[harmonic transition-state theory on r2SCAN+rVV10//rev-vdW-DF2] reaction RhF5* → RhF4* + F* on Si-terminated MnP-type RhSi(011) (axes b < a < c) precovered with 7.6 F per nm², supercell area of 1.58 nm² (remark: the same calculation in rev-vdW-DF2 missed its lab check on clean surfaces' barriers; the surface itself rearranges; the layer rearranges into a higher form than its reference, and a lower one may exist; an adsorbed state may be short-lived; the search may have missed a lower arrangement of the layer): log10 of the forward rate constant in s⁻¹ (200 °C) = 10.9, log10 of the forward rate constant in s⁻¹ (300 °C) = 11.3, log10 of the forward rate constant in s⁻¹ (400 °C) = 11.5
[harmonic transition-state theory on optB88-vdW//rev-vdW-DF2] reaction Hf(MeCp)(CH3)* → Hf(MeCp)* + CH3* on Hf/N-terminated HfN(100) (remark: the same calculation in rev-vdW-DF2 missed its lab check on barriers): log10 of the forward rate constant in s⁻¹ (200 °C) = -0.1, log10 of the forward rate constant in s⁻¹ (300 °C) = 2.2, log10 of the forward rate constant in s⁻¹ (400 °C) = 3.7, log10 of the backward rate constant in s⁻¹ (300 °C, per site at unit coverages) = 7.4
[harmonic transition-state theory on optB88-vdW//rev-vdW-DF2] reaction Ir(CH2CHCHCH2)(Cp)* → Ir(cyclo[CCHCHCHCH])(CH2CHCHCH2)* + H* on Ir(111) precovered with 5.6 CO per nm², supercell area of 1.61 nm² (remark: the same calculation in rev-vdW-DF2 missed its lab check on clean surfaces' barriers; the barrier may be too low, as DFT didn't follow the whole path; may be too fast, as any rise to the separated fragments isn't counted): log10 of the forward rate constant in s⁻¹ (200 °C) = 10.4, log10 of the forward rate constant in s⁻¹ (300 °C) = 10.8, log10 of the forward rate constant in s⁻¹ (400 °C) = 11.1
[harmonic transition-state theory on RPBE//rev-vdW-DF2] CHCO* → CHC* + O* on Rh(100): log10 of the forward rate constant in s⁻¹ (200 °C) = -8.1, log10 of the forward rate constant in s⁻¹ (300 °C) = -4.5, log10 of the forward rate constant in s⁻¹ (400 °C) = -2.0, log10 of the backward rate constant in s⁻¹ (300 °C, per site at unit coverages) = -3.4
[harmonic transition-state theory on optB88-vdW//rev-vdW-DF2] CH₃CHCHC* → CH₂CHCHC* + H* on Pt(111) (remark: the same calculation in rev-vdW-DF2 missed its lab check on barriers; the barrier may be too low, as DFT didn't follow the whole path): log10 of the forward rate constant in s⁻¹ (200 °C) = 6.6, log10 of the forward rate constant in s⁻¹ (300 °C) = 7.8, log10 of the forward rate constant in s⁻¹ (400 °C) = 8.7, log10 of the backward rate constant in s⁻¹ (300 °C, per site at unit coverages) = 7.6
[harmonic transition-state theory on RPBE//rev-vdW-DF2] the reaction SiHCl3* → SiCl3* + H* on Si-terminated C54-TiSi2(111) precovered with 5.9 I per nm², 1.36 nm² cell (remark: the layer has a lower arrangement that the search missed; the barrier may be too high, as the path starts above the reactants' lowest state; the surface itself rearranges; the layer rearranges into a higher form than its reference, and a lower one may exist; may be too fast, as any rise to the separated fragments isn't counted; the reactant is unbound in this method, so this means little): log10 of the forward rate constant in s⁻¹ (200 °C) = -15.9, log10 of the forward rate constant in s⁻¹ (300 °C) = -11.2, log10 of the forward rate constant in s⁻¹ (400 °C) = -7.9
[harmonic transition-state theory on optB88-vdW//rev-vdW-DF2] the reaction MoO2Br2* → MoO2Br* + Br* on Si-terminated Mo3Si(110) precovered with 14.8 H per nm², 1.35 nm² cell (remark: the same calculation in rev-vdW-DF2 missed its lab check on clean surfaces' barriers; the layer rearranges into a higher form than its reference, and a lower one may exist; the barrier may be too high, as the path starts above the reactants' lowest state; may be too fast, as any rise to the separated fragments isn't counted): log10 of the forward rate constant in s⁻¹ (200 °C) = -2.3, log10 of the forward rate constant in s⁻¹ (300 °C) = 0.3, log10 of the forward rate constant in s⁻¹ (400 °C) = 2.2
[harmonic transition-state theory on rev-vdW-DF2] reaction Mo(CH2CHCH2)Cp(CO)2* → Mo(CH2CHCH)Cp(CO)2* + H* on Mo(110) precovered with 11.4 O per nm², supercell area of 1.75 nm² (remark: this method missed its lab check on clean surfaces' barriers; the layer rearranges into a higher form than its reference, and a lower one may exist; the layer has a lower arrangement that the search missed; may be too fast, as any rise to the separated fragments isn't counted): log10 of the forward rate constant in s⁻¹ (200 °C) = 9.2, log10 of the forward rate constant in s⁻¹ (300 °C) = 9.8, log10 of the forward rate constant in s⁻¹ (400 °C) = 10.3
[harmonic transition-state theory on r2SCAN+rVV10//rev-vdW-DF2] the reaction AlHCl2* → AlHCl* + Cl* on Al-terminated D023-ZrAl3(110) (remark: the same calculation in rev-vdW-DF2 missed its lab check on barriers): log10 of the forward rate constant in s⁻¹ (200 °C) = 9.3, log10 of the forward rate constant in s⁻¹ (300 °C) = 9.9, log10 of the forward rate constant in s⁻¹ (400 °C) = 10.3, log10 of the backward rate constant in s⁻¹ (300 °C, per site at unit coverages) = 11.0, log10 of the reaction probability per collision from the gas (300 °C) = 0.0
[harmonic transition-state theory on RPBE//rev-vdW-DF2] surface reaction CH₂CHCHC* → CHCHCHC* + H* over θ-CuAl₂(101) (Al/Cu termination) (remark: the surface itself rearranges): log10 of the forward rate constant in s⁻¹ (200 °C) = 3.0, log10 of the forward rate constant in s⁻¹ (300 °C) = 4.8, log10 of the forward rate constant in s⁻¹ (400 °C) = 6.1
[harmonic transition-state theory on RPBE//rev-vdW-DF2] C₂H₂(ads) → CHC(ads) + H(ads) on tetragonal MoSi₂(110) (Mo/Si termination): log10 of the forward rate constant in s⁻¹ (200 °C) = -5.5, log10 of the forward rate constant in s⁻¹ (300 °C) = -2.1, log10 of the forward rate constant in s⁻¹ (400 °C) = 0.3, log10 of the backward rate constant in s⁻¹ (300 °C, per site at unit coverages) = 5.1, log10 of the reaction probability per collision from the gas (300 °C) = 0.0
[harmonic transition-state theory on r2SCAN+rVV10//rev-vdW-DF2] reaction SiH3CH3* → CH3* + SiH3* on Si-terminated PtSi(011) (axes b < a < c) precovered with 17.7 Pt per nm², supercell area of 1.58 nm² (remark: the same calculation in rev-vdW-DF2 missed its lab check on clean surfaces' barriers; an adsorbed state may be short-lived; it may split as it lands; only an estimate, as no saddle converged): log10 of the forward rate constant in s⁻¹ (200 °C) = 6.0, log10 of the forward rate constant in s⁻¹ (300 °C) = 6.9, log10 of the forward rate constant in s⁻¹ (400 °C) = 7.5
[harmonic transition-state theory on r2SCAN+rVV10//rev-vdW-DF2] surface reaction Al(CH₃CH(CH₂)CH₃)3F(ads) → Al(CH₃CH(CH₂)CH₃)2F(ads) + CH₃CH(CH₂)CH₃(ads) on RuAl(110) with mixed Al/Ru termination (remark: the same calculation in rev-vdW-DF2 missed its lab check on barriers; the slab's lower magnetic state isn't used): log10 of the forward rate constant in s⁻¹ (200 °C) = 10.0, log10 of the forward rate constant in s⁻¹ (300 °C) = 10.6, log10 of the forward rate constant in s⁻¹ (400 °C) = 11.1, log10 of the backward rate constant in s⁻¹ (300 °C, per site at unit coverages) = -1.8
[harmonic transition-state theory on optB88-vdW//rev-vdW-DF2] the reaction Ru(acac)2(CO)2* + O* → Ru(acac)(CO)2* + CH3C(O)2CHC(CH3)O* on Ru(0001) precovered with 5.0 O per nm², 1.59 nm² cell, acac: acetylacetonate (remark: the same calculation in rev-vdW-DF2 missed its lab check on clean surfaces' barriers; a lower path, on which other bonds change too, may exist; only an estimate, as no saddle converged; may be too fast, as any rise to the separated fragments isn't counted): log10 of the forward rate constant in s⁻¹ (200 °C, per site at unit coverages) = 0.8, log10 of the forward rate constant in s⁻¹ (300 °C, per site at unit coverages) = 3.1, log10 of the forward rate constant in s⁻¹ (400 °C, per site at unit coverages) = 4.7
[harmonic transition-state theory on optB88-vdW//rev-vdW-DF2] reaction NiCp(NO)* → Ni(NO)* + (Cp)* on Ni-terminated δ-Ni2Si(100) (axes b < a < c) (remark: the same calculation in rev-vdW-DF2 missed its lab check on barriers; an adsorbate's ring lies on the surface, and has nearly left its metal): log10 of the forward rate constant in s⁻¹ (200 °C) = 2.0, log10 of the forward rate constant in s⁻¹ (300 °C) = 3.9, log10 of the forward rate constant in s⁻¹ (400 °C) = 5.3
[harmonic transition-state theory on rev-vdW-DF2] SiH₃CH₃(ads) → SiH₂CH₃(ads) + H(ads) on Ti₅Si₃(0001) with mixed Si/Ti termination (remark: this method missed its lab check on barriers; the program warned about an electronic state; it probably has a faster way to split): log10 of the forward rate constant in s⁻¹ (200 °C) = 9.0, log10 of the forward rate constant in s⁻¹ (300 °C) = 9.7, log10 of the forward rate constant in s⁻¹ (400 °C) = 10.3, log10 of the backward rate constant in s⁻¹ (300 °C, per site at unit coverages) = 0.5, log10 of the reaction probability per collision from the gas (300 °C) = 0.0
[harmonic transition-state theory on optB88-vdW//rev-vdW-DF2] the reaction SiCl3I* → SiCl3* + I* on Si-terminated Mo5Si3(110) (remark: the same calculation in rev-vdW-DF2 missed its lab check on barriers): log10 of the forward rate constant in s⁻¹ (200 °C) = 10.7, log10 of the forward rate constant in s⁻¹ (300 °C) = 11.1, log10 of the forward rate constant in s⁻¹ (400 °C) = 11.3, log10 of the backward rate constant in s⁻¹ (300 °C, per site at unit coverages) = -4.8, log10 of the reaction probability per collision from the gas (300 °C) = -0.2
[harmonic transition-state theory on optB88-vdW//rev-vdW-DF2] transfer of one hydrogen atom from adsorbed Mo(NH₃)(PF₃)₃ to the Mo/N-terminated β-Mo₂N(001) surface to leave adsorbed Mo(NH₂)(PF₃)₃ (remark: the same calculation in rev-vdW-DF2 missed its lab check on barriers; only an estimate, as no saddle converged): log10 of the forward rate constant in s⁻¹ (200 °C) = 7.5, log10 of the forward rate constant in s⁻¹ (300 °C) = 8.3, log10 of the forward rate constant in s⁻¹ (400 °C) = 8.8, log10 of the backward rate constant in s⁻¹ (300 °C, per site at unit coverages) = -3.2
[harmonic transition-state theory on optB88-vdW//rev-vdW-DF2] surface reaction SiCl₄* → SiCl₃* + Cl* on CsCl-type RuSi (110), Ru/Si-terminated, carrying 14.4 Si per nm² beforehand, supercell area of 0.97 nm² (remark: the same calculation in rev-vdW-DF2 missed its lab check on clean surfaces' barriers; DFT didn't follow the whole path): log10 of the forward rate constant in s⁻¹ (200 °C) = 3.8, log10 of the forward rate constant in s⁻¹ (300 °C) = 5.3, log10 of the forward rate constant in s⁻¹ (400 °C) = 6.3, log10 of the reaction probability per collision from the gas (300 °C) = -6.1
[harmonic transition-state theory on rev-vdW-DF2] reaction Al(dmap)Cl2* → Al(dmap)Cl* + Cl* on Al-terminated Ni2Al3(10-11), dmap: 1-dimethylamino-2-propoxide (remark: this method missed its lab check on barriers): log10 of the forward rate constant in s⁻¹ (200 °C) = 12.1, log10 of the forward rate constant in s⁻¹ (300 °C) = 12.2, log10 of the forward rate constant in s⁻¹ (400 °C) = 12.2, log10 of the backward rate constant in s⁻¹ (300 °C, per site at unit coverages) = 8.4, log10 of the reaction probability per collision from the gas (300 °C) = 0.0
[harmonic transition-state theory on rev-vdW-DF2] SiH₃CH₃(ads) → CH₃(ads) + SiH₃(ads) on Si-terminated WSi₂(112) (tetragonal phase) precovered with 6.4×10¹⁴ Br atoms/cm², supercell area of 1.24 nm² (remark: this method missed its lab check on clean surfaces' barriers; the surface itself rearranges; the layer has a lower arrangement that the search missed; the layer rearranges into a higher form than its reference, and a lower one may exist; only an estimate, as no saddle converged): log10 of the forward rate constant in s⁻¹ (200 °C) = -15.7, log10 of the forward rate constant in s⁻¹ (300 °C) = -11.2, log10 of the forward rate constant in s⁻¹ (400 °C) = -8.1
[harmonic transition-state theory on r2SCAN+rVV10//rev-vdW-DF2] the reaction TiBr4* → TiBr3* + Br* on Al-terminated Al3Ti(110) precovered with 7.1 CH3 per nm², 1.4 nm² cell (remark: the same calculation in rev-vdW-DF2 missed its lab check on clean surfaces' barriers; an adsorbed state may be short-lived; the layer has a lower arrangement that the search missed; the search may have missed a lower arrangement of the layer; the layer is metastable; getting through the layer probably has a higher barrier; may be too fast, as any rise to the separated fragments isn't counted): log10 of the forward rate constant in s⁻¹ (200 °C) = 0.9, log10 of the forward rate constant in s⁻¹ (300 °C) = 2.7, log10 of the forward rate constant in s⁻¹ (400 °C) = 4.0
[harmonic transition-state theory on optB88-vdW//rev-vdW-DF2] SiH₃Cl* → SiH₂Cl* + H* on Cl-precovered, Si-terminated NbSi₂(101̄2) (9.1 Cl/nm²), supercell area of 1.53 nm² (remark: the same calculation in rev-vdW-DF2 missed its lab check on clean surfaces' barriers; the surface itself rearranges; the layer rearranges into a lower form than its reference; an adsorbed state may be short-lived; the layer has a lower arrangement that the search missed; counts from the reactant's rearranged layer; the top may be too high, as its layer is in a higher form than the reactant's; the search may have missed a lower arrangement of the layer; may include a further rebuilding of the surface; the barrier may be far too high, as the top wasn't joined to the reactant; no saddle, as the path falls straight to the products): log10 of the forward rate constant in s⁻¹ (200 °C) = 2.3, log10 of the forward rate constant in s⁻¹ (300 °C) = 3.6, log10 of the forward rate constant in s⁻¹ (400 °C) = 4.5
[harmonic transition-state theory on r2SCAN+rVV10//rev-vdW-DF2] reaction NiI* → Ni* + I* on Ni/Si-terminated NiSi(010) (axes b < a < c) (remark: the same calculation in rev-vdW-DF2 missed its lab check on barriers): log10 of the forward rate constant in s⁻¹ (200 °C) = 9.4, log10 of the forward rate constant in s⁻¹ (300 °C) = 9.9, log10 of the forward rate constant in s⁻¹ (400 °C) = 10.3, log10 of the backward rate constant in s⁻¹ (300 °C, per site at unit coverages) = 11.0